Relaxed structures from a DFT study of an O vacancy near the interface of HfO2 on Ge(001)

They can include metastable forms and reference structures, such as a clean host or a free molecule. Learned potentials proposed many of the starting structures, and made any amorphous part.

A periodic cell (Ge88H4Hf37O85), relaxed in r2SCAN:
214
Lattice="11.3521 0 0 0 11.3521 0 -0.0988 -0.4446 27.7928" pbc="T T T"
Ge 0.301 2.402 0.483
Ge 8.111 5.482 0.545
Ge 5.831 7.917 0.508
Ge 11.098 8.694 0.468
Ge 2.607 0.018 0.63
Ge 5.069 3.185 0.631
Ge 3.252 4.946 0.634
Ge 8.801 11.199 0.698
Ge 9.797 6.972 1.688
Ge 7.057 9.743 1.718
Ge 4.169 1.342 1.936
Ge 1.42 4.046 1.944
Ge 4.154 6.848 1.92
Ge 6.882 4.04 2.031
Ge 1.273 9.847 1.992
Ge 10.053 1.347 2.082
Ge 11.258 5.559 3.164
Ge 8.458 8.373 3.247
Ge 5.638 11.189 3.192
Ge 2.748 8.364 3.271
Ge 2.742 2.637 3.449
Ge 8.45 2.7 3.351
Ge 5.593 5.558 3.444
Ge 11.327 11.214 3.522
Ge 7.035 1.221 4.699
Ge 9.874 4.183 4.703
Ge 1.322 6.933 4.668
Ge 7.048 7.012 4.748
Ge 4.207 9.804 4.672
Ge 4.169 4.107 4.8
Ge 9.828 9.761 4.775
Ge 1.379 1.273 4.897
Ge 5.631 2.67 6.131
Ge 2.741 5.557 6.141
Ge 8.467 5.595 6.144
Ge 11.289 8.342 6.134
Ge 5.619 8.422 6.14
Ge 11.274 2.748 6.17
Ge 2.826 11.188 6.196
Ge 8.427 11.209 6.168
Ge 7.041 4.139 7.519
Ge 4.172 7 7.534
Ge 4.228 1.287 7.592
Ge 9.855 1.303 7.563
Ge 1.354 4.151 7.58
Ge 9.879 6.974 7.603
Ge 1.363 9.763 7.555
Ge 7.02 9.822 7.601
Ge 5.599 5.566 8.917
Ge 11.286 11.198 8.945
Ge 5.607 -0.123 9.022
Ge 2.8 2.738 8.976
Ge 8.467 2.767 8.958
Ge 11.298 5.541 8.999
Ge 2.778 8.391 9.002
Ge 8.482 8.441 9.002
Ge 1.365 1.278 10.322
Ge 7.049 1.346 10.338
Ge 7.018 6.994 10.315
Ge 9.897 4.14 10.43
Ge 4.192 4.199 10.407
Ge 1.341 6.976 10.4
Ge 4.183 9.815 10.445
Ge 9.904 9.844 10.476
Ge 8.485 5.676 11.735
Ge 2.713 -0.094 11.824
Ge 8.456 0.012 11.796
Ge 11.294 2.59 11.788
Ge 5.676 2.788 11.751
Ge 2.728 5.581 11.847
Ge 5.614 8.349 11.792
Ge -0.004 8.368 11.887
Ge 4.25 1.366 13.135
Ge 7.201 4.136 13.107
Ge 7.086 9.82 13.097
Ge 1.224 4.157 13.19
Ge 4.148 6.993 13.269
Ge 9.834 7.021 13.329
Ge 1.333 9.866 13.349
Ge 9.913 1.261 13.38
Ge 5.935 5.772 14.324
Ge 5.559 -0.2 14.424
Ge 2.563 2.55 14.459
Ge 9.04 3.272 14.513
Ge 10.739 5.084 14.491
Ge 8.841 8.948 14.549
O 6.829 7.293 14.623
Ge 3.146 8.802 14.641
Ge 10.729 10.639 14.693
O 4.324 10.097 15.227
H 6.317 0.484 15.576
O 2.024 1.718 15.828
H 11.263 5.281 15.902
O 5.962 5.292 16.062
O 8.593 3.073 16.212
O 8.203 8.935 16.247
O 2.695 8.435 16.275
O 3.119 5.58 16.387
O 10.957 10.814 16.411
O 8.575 5.986 16.649
Hf 6.817 7.261 16.678
O 0.054 7.927 17.018
O 5.2 8.212 17.152
O 4.421 0.651 17.447
O 5.718 3.098 17.441
Hf 7.506 4.269 17.41
Hf 1.919 6.91 17.431
O 8.159 0.583 17.533
Hf 4.189 9.882 17.591
O 2.195 10.634 17.575
Hf 4.204 4.607 17.716
Hf 2.452 1.263 17.892
O 0.376 5.64 17.905
O 2.526 3.339 17.997
Hf 0.375 9.733 17.996
Hf 6.314 1.245 18.097
Hf 9.93 6.743 18.177
Hf 8.238 9.932 18.163
O 6.24 10.411 18.288
O 5.888 5.703 18.419
O 7.78 7.804 18.482
Hf 9.773 1.603 18.619
O 0.549 1.363 18.673
O 9.983 10.927 18.818
O 7.996 2.764 18.906
O 10.501 3.559 18.9
O 8.358 5.301 18.919
O 2.951 5.773 18.913
O 1.933 8.33 18.899
O 10.078 8.622 19.03
Hf 1.052 4.173 19.16
O 4.079 9.913 19.599
O 2.896 1.117 19.935
Hf 6.877 6.576 19.901
O 5.843 1.033 19.995
O 4.293 3.79 19.989
O 0.71 10.312 20.012
O 10.262 6.145 20.093
O 7.967 10.203 20.215
Hf 9.154 4.148 20.432
O 6.02 8.255 20.522
O 10.051 1.626 20.669
Hf 2.485 9.169 20.717
Hf 9.908 9.868 20.739
Hf 5.898 10.317 20.713
O 1.251 2.923 20.786
Hf 0.936 0.925 20.873
O 1.318 5.395 20.88
Hf 3.424 5.479 20.905
Hf 4.444 2.096 21.032
O 7.91 5.565 21.297
O 3.329 7.418 21.368
O 5.404 5.86 21.457
O 10.489 4.371 21.937
Hf 10.884 6.619 21.946
O 0.724 8.348 21.925
O 9.378 8.29 21.857
O 8.09 3.157 21.975
O 4.184 9.63 22.037
O 1.945 10.859 22.082
O 10.747 10.993 22.228
O 5.348 0.403 22.363
Hf 5.149 7.83 22.403
O 3.15 1.8 22.543
O 8.085 0.39 22.577
Hf 0.999 3.945 22.552
O 3.036 4.469 22.612
Hf 9.441 1.755 22.707
O 5.32 3.202 22.669
Hf 6.786 4.584 22.689
O 6.709 9.316 22.738
O 0.301 1.952 23.085
Hf 3.576 -0.11 23.375
O 6.731 6.78 23.365
Hf 0.596 9.763 23.401
O 0.781 5.843 23.462
O 9.518 6.393 23.471
Hf 8.334 8.158 23.683
Hf 6.712 -0.175 23.919
Hf 3.749 3.261 24.066
O 2.449 9.661 24.199
O 4.553 7.492 24.312
O 9.471 3.364 24.427
O 10.322 8.95 24.383
O 1.657 3.641 24.598
O 7.239 4.669 24.632
O 9.616 0.915 24.684
O 4.897 10.466 24.737
O 2.876 1.37 24.934
O 8.007 9.882 24.912
O 6.949 1.536 25.034
O 4.675 4.747 25.022
O 0.392 -0.31 25.084
Hf 0.885 1.675 25.059
Hf 9.222 5.343 25.124
Hf 5.99 6.295 25.288
Hf 1.38 5.694 25.426
O 8.047 7.024 25.511
Hf 3.607 8.815 25.608
Hf 9.799 10.488 25.603
Hf 8.568 2.24 25.841
O 2.161 7.449 25.822
O 10.927 5.68 26.114
O 10.966 2.297 26.637
O 5.197 7.804 26.667
O 8.555 4.08 26.948
O 2.416 4.753 26.895
O 8.639 0.419 27.031
H 5.452 2.331 27.024
H 0.37 7.891 26.974
O 3.266 9.93 27.239
O 1.424 0.791 27.63
O 6.643 6.013 27.621
O 9.898 9.616 27.602

A periodic cell (Ge88H4Hf37O85, charge -1, net moment 1 μB), relaxed in r2SCAN:
214
Lattice="11.3521 0 0 0 11.3521 0 -0.0988 -0.4446 27.7928" pbc="T T T"
Ge 11.073 8.826 0.409
Ge 0.382 2.483 0.485
Ge 8.176 5.532 0.518
Ge 5.875 7.965 0.499
Ge 2.691 0.07 0.592
Ge 5.132 3.252 0.647
Ge 8.747 0.013 0.657
Ge 3.32 5.024 0.681
Ge 9.84 7.048 1.651
Ge 7.085 9.815 1.704
Ge 4.225 1.396 1.931
Ge 1.307 9.918 1.936
Ge 10.094 1.423 2.048
Ge 1.484 4.105 1.966
Ge 6.949 4.111 2.034
Ge 4.224 6.911 1.956
Ge 11.3 5.629 3.151
Ge 8.496 8.434 3.225
Ge 5.675 11.237 3.2
Ge 2.775 8.43 3.253
Ge 8.507 2.764 3.353
Ge 2.803 2.687 3.454
Ge 5.651 5.605 3.466
Ge 0.007 11.27 3.485
Ge 7.086 1.272 4.694
Ge 9.922 4.247 4.703
Ge 1.364 6.989 4.663
Ge 7.101 7.066 4.747
Ge 4.236 9.855 4.67
Ge 4.221 4.149 4.82
Ge 9.873 9.811 4.756
Ge 1.418 1.322 4.877
Ge 5.686 2.709 6.148
Ge 2.77 5.597 6.148
Ge 11.324 8.39 6.128
Ge 5.645 8.452 6.131
Ge 11.323 2.797 6.162
Ge 8.511 5.646 6.152
Ge 2.859 11.241 6.192
Ge 8.47 11.248 6.16
Ge 9.902 1.346 7.55
Ge 7.094 4.182 7.537
Ge 4.204 7.029 7.543
Ge 1.395 9.814 7.546
Ge 4.269 1.323 7.602
Ge 1.385 4.191 7.606
Ge 9.927 7.012 7.611
Ge 7.058 9.843 7.58
Ge -0.027 -0.108 8.945
Ge 5.623 5.583 8.935
Ge 5.643 -0.127 9.008
Ge 2.843 2.776 8.995
Ge 8.536 2.804 8.965
Ge 11.312 5.574 9.038
Ge 2.789 8.426 8.99
Ge 8.516 8.467 8.999
Ge 1.394 1.314 10.337
Ge 7.115 1.337 10.284
Ge 7.055 7.018 10.316
Ge 4.234 4.214 10.447
Ge 1.366 7.024 10.415
Ge 4.189 9.83 10.438
Ge 9.93 4.159 10.502
Ge 9.944 9.869 10.469
Ge 5.739 2.708 11.709
Ge 2.753 -0.056 11.824
Ge 8.55 0.064 11.786
Ge 8.446 5.669 11.79
Ge 5.651 8.386 11.773
Ge 0.071 2.672 11.861
Ge 2.77 5.669 11.863
Ge 0.001 8.415 11.92
Ge 7.063 9.962 13.024
Ge 4.199 1.435 13.136
Ge 7.126 4.127 13.15
Ge 1.408 4.171 13.296
Ge 4.329 6.971 13.307
Ge 9.858 7.008 13.332
Ge 9.968 1.326 13.389
Ge 1.397 9.883 13.367
Ge 5.506 -0.146 14.403
Ge 5.223 4.97 14.395
Ge 9.026 3.302 14.529
Ge 10.805 5.067 14.473
Ge 8.155 8.403 14.498
Ge 3.362 3.259 14.556
Ge 3.193 8.735 14.611
O 6.729 7.341 14.652
Ge 10.796 10.712 14.725
O 4.361 10.046 15.215
H 6.305 0.49 15.563
H 11.201 5.315 15.917
O 5.842 5.155 16.063
O 3.272 2.71 16.228
O 8.617 3.02 16.24
O 2.643 8.427 16.236
O 8.089 8.85 16.241
O 3.034 5.561 16.419
O 10.827 10.858 16.46
O 8.452 5.923 16.636
Hf 6.601 7.1 16.675
O 0.052 7.924 16.993
O 5.013 8.067 17.192
O 4.369 0.532 17.407
Hf 7.446 4.175 17.428
Hf 1.849 6.895 17.426
O 8.13 0.464 17.499
O 5.724 2.987 17.503
Hf 4.05 9.794 17.518
O 2.092 10.688 17.472
Hf 3.982 4.366 17.682
Hf 2.503 1.307 17.867
O 0.269 5.638 17.897
Hf 6.262 1.097 17.995
Hf 9.821 6.702 18.137
Hf 0.28 9.708 18.066
Hf 8.192 9.778 18.145
O 6.128 10.276 18.213
O 2.209 3.325 18.268
O 5.788 5.56 18.399
Hf 9.751 1.506 18.521
O 7.607 7.687 18.454
O 0.515 1.181 18.612
O 9.88 8.588 18.812
O 8.016 2.673 18.936
O 8.323 5.232 18.918
O 2.803 5.69 18.948
O 1.877 8.319 18.889
O 10.454 3.447 18.957
O 9.857 10.871 18.954
Hf 0.862 4.31 19.335
O 3.941 9.878 19.545
O 2.918 1.116 19.842
O 5.778 0.973 19.891
O 4.274 3.751 19.936
Hf 6.771 6.457 19.858
O 0.688 10.226 20.047
O 10.258 6.092 20.139
O 7.724 10.142 20.146
Hf 9.055 4.022 20.427
O 5.943 8.162 20.495
Hf 5.723 10.239 20.546
O 10.071 1.4 20.639
Hf 0.96 0.858 20.723
Hf 2.431 9.11 20.746
O 1.24 2.878 20.857
Hf 3.406 5.433 20.895
Hf 4.481 2.084 20.976
Hf 9.508 10.4 21.013
O 1.245 5.455 21.055
O 7.851 5.464 21.277
O 3.342 7.36 21.358
O 5.37 5.788 21.487
O 10.439 3.958 21.91
Hf 10.959 6.728 21.925
O 9.52 8.56 21.907
O 8.046 3.031 22.014
O 4.185 9.57 22.025
O 2.016 10.849 22.026
O 0.879 8.311 22.115
O 5.427 0.341 22.244
O 10.91 -0.154 22.357
O 8.35 0.166 22.374
Hf 5.173 7.767 22.392
O 3.225 1.766 22.521
O 5.346 3.18 22.584
Hf 1.003 3.898 22.644
O 3.035 4.418 22.599
Hf 9.645 1.869 22.744
Hf 6.798 4.537 22.727
O 6.755 9.218 22.736
Hf 3.645 -0.115 23.315
O 0.336 2.048 23.386
O 9.512 6.421 23.352
O 6.762 6.704 23.377
Hf 0.61 9.853 23.445
O 0.618 5.732 23.538
Hf 8.374 8.19 23.655
Hf 6.79 -0.205 23.756
Hf 3.842 3.229 24.041
O 4.593 7.487 24.321
O 2.446 9.847 24.298
O 9.507 3.397 24.41
O 10.335 9.041 24.435
O 9.332 0.966 24.62
O 5.004 10.428 24.634
O 1.831 3.687 24.694
O 7.338 4.574 24.697
O 6.749 1.597 24.777
O 4.801 4.734 24.949
O 7.981 9.883 24.9
O 3.091 1.398 24.953
O 0.311 -0.168 25.133
Hf 9.337 5.379 25.068
Hf 1.111 1.71 25.244
Hf 6.054 6.297 25.299
Hf 1.418 5.728 25.456
O 8.121 7.006 25.476
Hf 3.668 8.857 25.566
Hf 9.734 10.61 25.589
Hf 8.288 2.391 25.666
O 2.173 7.519 25.702
O 10.964 5.737 26.167
O 11.128 2.44 26.647
O 5.227 7.817 26.655
O 8.602 4.115 26.934
H 0.287 8.044 26.878
O 8.514 0.583 26.987
H 5.508 2.416 27.028
O 2.508 4.948 26.956
O 3.367 9.96 27.227
O 1.55 0.895 27.577
O 6.69 6.059 27.607
O 9.857 9.77 27.582

A periodic cell (Ge88H4Hf37O85, charge +2, net moment 2 μB), relaxed in r2SCAN:
214
Lattice="11.3521 0 0 0 11.3521 0 -0.0988 -0.4446 27.7928" pbc="T T T"
Ge 10.986 8.849 0.427
Ge 0.41 2.484 0.479
Ge 5.799 7.968 0.546
Ge 2.644 0.047 0.635
Ge 3.306 5.035 0.582
Ge 8.084 5.54 0.597
Ge 8.657 0.059 0.709
Ge 5.105 3.256 0.682
Ge 9.761 7.071 1.681
Ge 7.019 9.826 1.729
Ge 4.171 1.401 1.947
Ge 1.467 4.148 1.919
Ge 10.058 1.469 2.035
Ge 4.134 6.905 1.958
Ge 1.242 9.91 1.957
Ge 6.881 4.115 2.107
Ge 11.249 5.634 3.133
Ge 5.613 11.244 3.217
Ge 2.704 8.424 3.268
Ge 8.427 8.453 3.251
Ge 2.758 2.731 3.441
Ge 8.466 2.769 3.377
Ge 11.299 -0.056 3.479
Ge 5.57 5.628 3.49
Ge 7.033 1.273 4.702
Ge 9.877 4.261 4.708
Ge 1.298 6.984 4.667
Ge 4.172 9.86 4.676
Ge 4.164 4.16 4.833
Ge 7.032 7.084 4.768
Ge 9.819 9.831 4.753
Ge 1.364 1.354 4.865
Ge 5.632 2.717 6.143
Ge 2.707 5.598 6.146
Ge 11.261 8.397 6.116
Ge 2.8 -0.093 6.182
Ge 11.263 2.811 6.174
Ge 8.453 5.653 6.152
Ge 5.584 8.476 6.151
Ge 8.416 11.251 6.162
Ge 7.037 4.18 7.533
Ge 4.14 7.031 7.529
Ge 1.328 9.824 7.524
Ge 4.219 1.336 7.593
Ge 9.833 1.349 7.55
Ge 1.335 4.203 7.61
Ge 9.867 7.026 7.602
Ge 7.012 9.864 7.598
Ge 11.26 -0.104 8.929
Ge 5.565 5.59 8.914
Ge 5.615 -0.076 9.017
Ge 2.784 2.771 8.987
Ge 8.447 2.786 8.975
Ge 11.259 5.595 9.025
Ge 2.727 8.434 8.961
Ge 8.464 8.47 9.008
Ge 1.36 1.279 10.316
Ge 7.008 6.997 10.301
Ge 7.046 1.366 10.387
Ge 9.884 4.143 10.447
Ge 4.199 4.197 10.421
Ge 1.291 7.064 10.411
Ge 4.151 9.844 10.362
Ge 9.894 9.883 10.468
Ge 8.41 5.623 11.748
Ge 5.577 8.399 11.701
Ge 2.744 -0.072 11.787
Ge 8.495 0.022 11.845
Ge 11.296 2.576 11.807
Ge 5.612 2.739 11.825
Ge 2.708 5.637 11.786
Ge -0.039 8.476 11.945
Ge 6.918 9.966 13.033
Ge 1.128 4.266 13.114
Ge 4.029 1.467 13.191
Ge 7.148 4.079 13.186
Ge 9.793 7.029 13.245
Ge 4.123 7.052 13.173
Ge 9.941 1.298 13.446
Ge 1.382 9.967 13.373
Ge 5.736 5.656 14.308
Ge 5.415 -0.068 14.43
Ge 8.087 8.364 14.423
Ge 10.646 5.144 14.496
Ge 9.032 3.264 14.593
Ge 3.138 8.785 14.619
O 6.773 7.129 14.724
Ge 0.218 0.124 14.974
Ge 2.613 3.918 15.056
O 4.398 10.006 15.252
H 6.291 0.578 15.519
O 4.062 3.174 15.57
H 11.234 5.366 15.879
O 2.726 5.378 16.006
O 5.601 5.368 16.063
O 2.782 8.274 16.248
O 8.058 8.701 16.176
O 8.782 2.944 16.315
O 10.978 10.674 16.416
O 8.569 5.835 16.74
Hf 6.731 7.004 16.864
O 0.207 7.726 16.994
O 2.278 10.63 17.312
O 6.079 2.992 17.38
Hf 1.986 6.73 17.425
O 5.156 7.995 17.369
O 4.452 0.728 17.492
Hf 4.408 4.214 17.497
Hf 4.267 9.753 17.504
O 8.395 0.414 17.708
O 2.489 3.142 17.745
Hf 7.822 4.125 17.652
O 6.241 10.379 17.655
Hf 0.579 9.534 17.905
O 0.452 5.484 17.999
Hf 8.211 9.737 17.984
Hf 2.589 1.1 18.105
Hf 6.409 1.091 18.052
Hf 10.029 6.806 18.211
O 6.196 5.455 18.398
O 10.004 8.937 18.448
O 3.403 5.701 18.548
O 7.805 7.676 18.548
O 0.538 1.459 18.614
Hf 9.777 1.514 18.784
O 10.357 3.503 18.885
O 2.038 8.186 18.857
Hf 0.962 3.777 19.038
O 8.005 2.625 19.115
O 8.64 5.29 19.159
O 4.148 9.83 19.559
O 4.404 3.567 19.677
O 10.165 -0.177 19.774
O 1.131 10.305 19.753
O 5.842 0.816 19.917
O 7.646 10.097 19.943
O 2.953 1.015 19.999
Hf 6.981 6.437 20.002
O 10.527 6.853 20.088
O 1.555 5.081 20.513
Hf 9.155 3.948 20.646
Hf 3.546 5.341 20.591
O 6.044 8.103 20.61
Hf 2.481 9.061 20.733
Hf 0.688 0.677 20.791
O 1.168 2.674 20.805
Hf 5.759 10.184 20.809
O 10.01 1.968 20.906
Hf 4.539 2.003 20.961
O 3.36 7.235 21.263
Hf 9.141 10.27 21.262
O 5.461 5.716 21.433
O 7.963 5.464 21.468
O 10.635 4.644 21.755
Hf 10.86 6.797 22.026
O 0.847 8.414 22.097
O 9.362 8.439 22.057
O 4.085 9.478 22.097
O 1.883 10.876 22.11
O 10.731 -0.178 22.337
O 8.123 0.217 22.341
O 5.36 0.286 22.325
O 8.148 3.123 22.291
O 3.174 4.299 22.331
Hf 1.14 3.969 22.406
Hf 5.087 7.651 22.406
O 3.272 1.744 22.522
O 5.442 3.098 22.468
O 6.724 9.287 22.734
Hf 6.736 4.552 22.843
Hf 9.554 1.795 22.935
O 0.231 2.206 23.294
O 0.939 5.875 23.317
Hf 3.549 -0.11 23.378
O 6.733 6.705 23.457
Hf 0.551 9.877 23.493
O 9.563 6.413 23.595
Hf 8.297 8.115 23.837
Hf 6.71 -0.175 23.936
Hf 3.887 3.169 23.929
O 4.566 7.515 24.355
O 2.324 9.918 24.427
O 1.909 3.724 24.483
O 10.259 9.091 24.5
O 8.788 0.844 24.621
O 9.471 3.252 24.591
O 4.901 4.783 24.583
O 4.926 10.428 24.691
O 6.37 1.695 24.834
O 7.324 4.477 24.828
O 3.015 1.393 24.925
O 0.059 0.042 25.032
O 7.848 9.793 25.019
Hf 1.06 1.842 25.154
Hf 9.321 5.285 25.234
Hf 1.521 5.746 25.313
Hf 5.999 6.296 25.378
O 8.055 6.924 25.602
Hf 3.626 8.878 25.625
Hf 7.967 2.46 25.707
O 2.141 7.547 25.725
Hf 9.601 10.638 25.65
O 11.085 5.638 26.049
O -0.057 2.591 26.651
O 2.738 4.914 26.742
O 5.165 7.801 26.687
H 0.146 8.025 26.879
O 8.378 0.632 27.034
O 8.557 4.095 27.037
H 5.539 2.439 27.068
O 3.37 9.929 27.306
O 1.473 0.803 27.586
O 9.774 9.814 27.606
O 6.574 6.02 27.652

A periodic cell (Ge88H4Hf37O85), relaxed in r2SCAN:
214
Lattice="11.3521 0 0 0 11.3521 0 -0.0988 -0.4446 27.7928" pbc="T T T"
Ge 10.989 8.843 0.429
Ge 0.406 2.479 0.481
Ge 5.799 7.962 0.546
Ge 2.646 0.045 0.634
Ge 3.297 5.027 0.605
Ge 8.085 5.533 0.591
Ge 8.662 0.054 0.7
Ge 5.101 3.249 0.685
Ge 9.764 7.062 1.682
Ge 7.024 9.818 1.73
Ge 1.464 4.131 1.936
Ge 4.175 1.39 1.952
Ge 10.06 1.458 2.039
Ge 4.141 6.897 1.967
Ge 1.248 9.904 1.958
Ge 6.885 4.106 2.105
Ge 11.249 5.624 3.145
Ge 5.617 11.233 3.226
Ge 2.708 8.416 3.278
Ge 8.43 8.442 3.256
Ge 8.467 2.76 3.384
Ge 2.76 2.712 3.453
Ge 5.577 5.617 3.498
Ge 11.304 11.286 3.486
Ge 7.037 1.262 4.714
Ge 9.878 4.25 4.721
Ge 1.302 6.974 4.677
Ge 4.176 9.85 4.689
Ge 4.17 4.142 4.84
Ge 7.038 7.074 4.778
Ge 9.824 9.82 4.762
Ge 1.367 1.339 4.88
Ge 11.266 8.388 6.132
Ge 5.635 2.704 6.162
Ge 11.265 2.799 6.189
Ge 2.712 5.58 6.152
Ge 8.457 5.643 6.169
Ge 5.59 8.463 6.166
Ge 2.805 11.248 6.202
Ge 8.421 11.239 6.175
Ge 4.142 7.009 7.537
Ge 1.332 9.814 7.547
Ge 4.222 1.324 7.619
Ge 9.836 1.339 7.569
Ge 1.337 4.194 7.626
Ge 7.043 4.167 7.554
Ge 9.871 7.019 7.621
Ge 7.013 9.858 7.615
Ge 5.561 5.571 8.935
Ge 5.623 -0.089 9.042
Ge 11.267 -0.107 8.955
Ge 2.777 2.757 9.009
Ge 8.452 2.77 8.999
Ge 11.268 5.59 9.048
Ge 2.737 8.411 8.969
Ge 8.476 8.471 9.026
Ge 7.015 6.985 10.309
Ge 1.382 1.251 10.358
Ge 7.049 1.361 10.418
Ge 4.213 4.16 10.449
Ge 1.298 7.064 10.441
Ge 4.144 9.819 10.374
Ge 9.907 4.123 10.471
Ge 9.902 9.88 10.501
Ge 8.413 5.607 11.746
Ge 5.593 8.397 11.709
Ge 2.802 -0.087 11.813
Ge 2.721 5.622 11.796
Ge 8.526 0.05 11.873
Ge -0.042 2.554 11.851
Ge 5.56 2.647 11.866
Ge 0.003 8.511 11.987
Ge 6.885 10.025 13.039
Ge 1.114 4.29 13.137
Ge 7.13 4.05 13.156
Ge 4.113 7.069 13.184
Ge 9.78 7.056 13.227
Ge 3.804 1.605 13.293
Ge 1.317 10.1 13.437
Ge 10.024 1.225 13.519
Ge 5.754 5.664 14.285
Ge 5.322 0.013 14.371
Ge 8.075 8.409 14.389
Ge 10.606 5.157 14.476
Ge 9.031 3.23 14.551
Ge 3.086 8.834 14.589
O 6.784 7.146 14.709
Ge 2.631 3.914 15.055
Ge 0.436 0.392 15.239
O 4.385 10.019 15.237
H 6.247 0.597 15.48
O 4.068 3.197 15.656
H 11.211 5.388 15.852
O 2.778 5.37 16.059
O 5.666 5.354 16.053
O 2.777 8.283 16.232
O 8.073 8.714 16.165
O 8.766 2.966 16.301
O 10.981 10.748 16.524
O 8.573 5.857 16.743
Hf 6.74 7.027 16.837
O 0.194 7.742 16.996
O 6.048 2.998 17.416
Hf 1.987 6.755 17.415
O 5.14 7.979 17.35
O 2.279 10.609 17.352
O 4.447 0.7 17.457
Hf 4.396 4.27 17.492
Hf 4.257 9.744 17.453
Hf 7.791 4.134 17.617
O 8.379 0.427 17.679
O 6.244 10.353 17.667
O 2.506 3.167 17.8
Hf 0.537 9.557 17.905
Hf 6.393 1.08 18.003
O 0.46 5.502 18.009
Hf 8.229 9.751 17.957
Hf 2.59 1.114 18.06
Hf 10.029 6.794 18.196
O 6.174 5.477 18.397
O 7.792 7.689 18.537
O 9.988 8.908 18.502
O 0.557 1.475 18.639
O 3.375 5.725 18.586
Hf 9.788 1.527 18.727
O 10.388 3.513 18.885
O 2.035 8.18 18.871
O 8.035 2.642 19.092
Hf 0.986 3.805 19.056
O 8.623 5.281 19.131
O 4.143 9.831 19.538
O 10.147 -0.16 19.73
O 4.405 3.602 19.719
O 1.106 10.301 19.769
O 5.841 0.832 19.883
O 7.647 10.106 19.931
O 2.967 1.029 19.963
Hf 6.982 6.447 19.976
O 10.496 6.801 20.094
Hf 9.167 3.953 20.613
O 1.543 5.108 20.556
Hf 3.541 5.359 20.613
O 6.042 8.115 20.594
Hf 2.488 9.069 20.702
Hf 0.691 0.698 20.764
O 1.198 2.689 20.823
Hf 5.75 10.195 20.76
Hf 4.543 2.013 20.941
O 10.033 1.971 20.887
Hf 9.153 10.267 21.226
O 3.368 7.253 21.282
O 7.973 5.47 21.442
O 5.468 5.732 21.436
O 10.627 4.624 21.781
Hf 10.863 6.789 22.016
O 9.365 8.44 22.041
O 0.844 8.412 22.085
O 4.099 9.497 22.078
O 1.889 10.892 22.101
O 10.738 -0.176 22.311
O 8.142 0.209 22.326
O 5.379 0.289 22.302
O 8.147 3.118 22.255
Hf 1.135 3.971 22.424
O 3.17 4.328 22.369
Hf 5.104 7.67 22.397
O 3.288 1.75 22.512
O 5.44 3.117 22.477
O 6.732 9.274 22.736
Hf 6.757 4.56 22.813
Hf 9.56 1.797 22.904
O 0.233 2.197 23.303
O 0.929 5.877 23.335
Hf 3.561 -0.108 23.353
O 6.736 6.699 23.453
Hf 0.561 9.882 23.465
O 9.558 6.415 23.581
Hf 8.3 8.12 23.822
Hf 6.72 -0.182 23.912
Hf 3.887 3.178 23.931
O 4.577 7.521 24.348
O 2.336 9.909 24.402
O 1.9 3.72 24.502
O 10.263 9.094 24.48
O 8.817 0.845 24.607
O 9.466 3.262 24.568
O 4.864 4.777 24.668
O 4.936 10.432 24.675
O 6.39 1.682 24.824
O 7.317 4.479 24.802
O 3.019 1.391 24.915
O 0.078 0.027 25.029
O 7.856 9.796 25.012
Hf 1.064 1.833 25.157
Hf 9.314 5.29 25.22
Hf 1.514 5.742 25.325
Hf 5.995 6.295 25.373
O 8.057 6.927 25.596
Hf 3.63 8.88 25.613
Hf 9.614 10.635 25.638
Hf 7.982 2.454 25.691
O 2.153 7.542 25.726
O 11.071 5.645 26.049
O -0.074 2.572 26.649
O 5.163 7.801 26.686
O 2.683 4.91 26.782
H 0.149 8.023 26.88
O 8.39 0.63 27.023
O 8.548 4.092 27.02
H 5.528 2.435 27.069
O 3.368 9.94 27.287
O 1.48 0.807 27.583
O 6.576 6.017 27.645
O 9.781 9.811 27.595
